Computed values

r²SCAN run on La₂Pd₃AuZn₄ in P4̄m2, #115 finished: shear elastic modulus = 11.8 GPa, E = 34.1 GPa, transverse contraction ratio = 0.44, ρ_calc = 8.90 g/cm³, bulk modulus of elasticity = 93.0 GPa, universal anisotropy index A^U = 2.6
r²SCAN run on Ni₇Cu in Fm3̄m, #225 (remark: metallic, and in good metals electrons carry most of the heat) finished: bulk-to-shear modulus ratio = 2.23, longitudinal sound velocity vL = 6.05 km s⁻¹, shear wave velocity = 3.20 km s⁻¹, average speed of sound = 3.58 km s⁻¹, Debye temp. = 485 K, theoretical minimum κL = 1.4 W/m·K
r²SCAN+rVV10 shifted to the HSE06 gap run on RbMgPdCl6 in C2 finished: calculated absorption onset energy minus bandgap = 0.06 eV, direct absorption onset at α = 10 μm⁻¹ = 3.06 eV, direct absorption coefficient at 589 nm = 0.12 per μm, ideal solar cell efficiency for a 0.5 μm thick absorber with direct absorption only = 8.2 %
r²SCAN run on Y₃Ir₂Si₂ in Cmcm, #63 finished: ωp = 2.81 eV, vF,rms = 3.61 ×10⁵ m/s, bulk resistivity × electron mean free path = 24.5 ×10⁻¹⁶ Ω m², ħω_p,min = 1.73 eV, largest intraband plasma frequency = 3.57 eV, ρλ product along the best axis = 13.8 ×10⁻¹⁶ Ω m²
r²SCAN+rVV10 run on RbAg₂PSe₄ in I222, #23 finished: heat of formation = -0.46 eV atom⁻¹
r²SCAN run on TaPdPt₆ in P4/mmm, #123 finished: CIELAB lightness = 85, CIELAB a* = 0.00, CIELAB b* = 1, C*ab = 1
r²SCAN run on Co₃Ge in Cmcm, #63 finished: shear elastic modulus = 73.0 GPa, E = 194 GPa, transverse contraction ratio = 0.33, ρ_calc = 9.17 g/cm³, bulk modulus of elasticity = 187 GPa, universal anisotropy index A^U = 2.9
r²SCAN run on LaPd₈Al₄ in I4/mmm, #139 finished: bulk elastic modulus = 144 GPa
r²SCAN+U run on NiFe3Sn2(PO4)6 in R3 finished: heat of formation = -2.13 eV atom⁻¹
r²SCAN run on ZrPdZn₄ in P6/mmm, #191 finished: bare conduction-electron plasma energy Ep = 4.42 eV, lowest of the three principal unscreened plasma energies = 4.23 eV, lowest plasmon energy = 14.25 eV, solar absorptance of an opaque sample = 42 %, daylight transmission at 10 nm thickness = 32 %, width of the hyperbolic frequency range = 0.00 eV
r²SCAN run on Mg₄AgAu₁₅ in P4/mmm, #123 finished: volume = 17.3 Å³ per atom
r²SCAN run on MnNi₂ in Pnma, #62 finished: ωp = 4.65 eV, vF,rms = 4.02 ×10⁵ m/s, bulk resistivity × electron mean free path = 13.2 ×10⁻¹⁶ Ω m², ħω_p,min = 4.30 eV, largest intraband plasma frequency = 4.88 eV, ρλ product along the best axis = 12.4 ×10⁻¹⁶ Ω m²